First-principles data

BaTaAs2 (P63/mmc, #194) by PBEsol -> density of states within about 0.2 eV of the Fermi level 0.546 states/eV per atom
Ir3AgCu4 (Cm, #8) by GAM -> density of states within about 0.2 eV of the Fermi level 1.089 states/eV per atom
BaSrPt2Sn6 (Amm2) by WC (remark: doubtful) -> density of states within about 0.2 eV of the Fermi level 0.413 states/eV per atom
Ta2Si3C2Ge3 (R3m) by PBEsol -> density of states within about 0.2 eV of the Fermi level 0.588 states/eV per atom
Ti2SnN (P63/mmc, #194), +2% biaxial strain in the (0001) plane by LDA -> density of states within about 0.2 eV of the Fermi level 0.712 states/eV per atom
Nb5Ni2 (I4/mmm, #139), at 8 GPa by PBEsol -> density of states within about 0.2 eV of the Fermi level 0.976 states/eV per atom
In2AsSb2P5 (I-4m2, #119) by HISS+SOC -> density of states within about 0.2 eV of the Fermi level 0.260 states/eV per atom
ZnZr4In5 (P4/mmm, #123), on the lattice of MgZr4In5 by OFR2 -> density of states within about 0.2 eV of the Fermi level 0.580 states/eV per atom
ordered TiP0.5Sb0.5 (P63/mmc, #194), -2% uniaxial strain along [11-20] by LAK -> density of states within about 0.2 eV of the Fermi level 0.354 states/eV per atom, energy relative to the unstrained cell 3.736 meV/atom, uniaxial stress, positive in tension -3.188 GPa
1T-TiTe2 (P-3m1), -3% biaxial strain in the (11-20) plane by LDA -> density of states within about 0.2 eV of the Fermi level 0.502 states/eV per atom, mean Fermi velocity 4.148 10⁵ m/s
CdHgBeTe3 (I4mm, #107), at 1 GPa by PBEsol -> density of states within about 0.2 eV of the Fermi level 0.389 states/eV per atom
Mo4Ru5Al (P4/mmm), +2.25% shear strain between [100] and [001] by r2SCAN -> density of states within about 0.2 eV of the Fermi level 0.923 states/eV per atom, energy relative to the unstrained cell 3.385 meV/atom, shear stress 3.376 GPa